Simulation summary

DD-r²SCAN gives the complex formed by Hf-site Mg and Hf-site Nb (Mg_Hf–Nb_Hf) in monoclinic HfO2 (in its lowest form at each charge) (remark: the pair may not be bound; the supercell may bias an open shell's anisotropy; not checked against measurements) a ∂E^f/∂ε_biax, (001) plane, tensile ε > 0, q = -3, EF = VBM of -115 meV/% and a ∂E_form/∂ε for [100] uniaxial loading with free lateral relaxation, tensile strain positive, charge -3, Fermi energy at the VBM of -163 meV/%.